First-principles data

junction between Ge<sub>0.4375</sub>Si<sub>0.5625</sub> and Ge<sub>0.0625</sub>Si<sub>0.9375</sub> grown on Si(001) by HSE06 + spin-orbit coupling => conduction band step from Ge0.4375Si0.5625 to Ge0.0625Si0.9375 -0.133 eV, valence band step from Ge0.0625Si0.9375 to Ge0.4375Si0.5625 0.390 eV, theoretical E<sub>g</sub>(Ge0.4375Si0.5625) 0.816 eV, theoretical E<sub>g</sub>(Ge0.0625Si0.9375) 1.073 eV
RuAl on 4H-SiC(000-1) by r2SCAN with HSE06 band edges (remark: this method failed its lab check) => Schottky barrier height for electrons 2.12 eV, Schottky barrier height for holes 1.02 eV
rhombohedral FeBO<sub>3</sub> (0001) with a fcc Pd (111) overlayer by r2SCAN+rVV10 => shortest interatomic distance across the interface 2.11 angstrom, interface dipole Δ -0.90 eV
tetragonal Ba<sub>2</sub>OTe (001) on a cubic Ar (100) substrate by r2SCAN+rVV10 with HSE06 band edges => valence band step from Ar to Ba<sub>2</sub>OTe 6.67 eV, conduction band step from Ar to Ba<sub>2</sub>OTe -1.33 eV
monoclinic CoGe (001)/tetragonal Cu<sub>2</sub>ZnSnSe<sub>4</sub> (001) stack by r2SCAN+rVV10 with HSE06 band edges (remark: this method failed a lab check: a barrier's change between two metals on one substrate) => Schottky barrier height for electrons 0.09 eV, Schottky barrier height for holes 0.67 eV
Ca contact on InGaAs<sub>2</sub> (001) by r²SCAN => areal energy density of the interface -3.30 J m-2
film of crystalline Nb<sub>3</sub>TiC<sub>4</sub> on a-Al<sub>2</sub>O<sub>3</sub>, interfacial oxygen 7 nm⁻² by r²SCAN (remark: a learned potential made the glass) => separated-electrode WF 5.248 eV
orthorhombic perovskite-structured LaInO<sub>3</sub> (001) covered by Cr (110) by r2SCAN+rVV10 (remark: this method failed a lab check: a work of adhesion's change between two substrates) => work of interfacial separation per unit area 2.99 J m-2, work of adhesion (lesser of the work of separation and twice the metal surface energy) 2.99 J m-2, Young's contact angle 93 deg
rhombohedral KDyS<sub>2</sub> (0001) on a trigonal SrMg<sub>2</sub>N<sub>2</sub> (0001) substrate by r2SCAN+rVV10 with HSE06 band edges (remark: 4f levels left out) => valence band step from SrMg<sub>2</sub>N<sub>2</sub> to KDyS<sub>2</sub> 0.45 eV, conduction band step from SrMg<sub>2</sub>N<sub>2</sub> to KDyS<sub>2</sub> 0.66 eV
orthorhombic Ru<sub>4</sub>Si<sub>3</sub> (001)/rhombohedral NaHoS<sub>2</sub> (10-14) stack by r2SCAN+rVV10 with HSE06 band edges (remark: this method failed a lab check: a barrier's change between two metals on one substrate; 4f levels left out) => Schottky barrier height for electrons 0.89 eV, Schottky barrier height for holes 2.22 eV
hexagonal BN (0001) with a tetragonal PdS (110) overlayer by r2SCAN+rVV10 => interface separation energy 0.24 J m-2, shortest interatomic distance across the interface 3.23 angstrom, interface dipole Δ 0.27 eV
Fd-3m La2Zr2O7(110) on P2/c Lu2WO6(001) by r2SCAN+rVV10 with HSE06 band edges => valence band step from Lu<sub>2</sub>WO<sub>6</sub> to La<sub>2</sub>Zr<sub>2</sub>O<sub>7</sub> 0.50 eV, conduction band step from Lu<sub>2</sub>WO<sub>6</sub> to La<sub>2</sub>Zr<sub>2</sub>O<sub>7</sub> 1.31 eV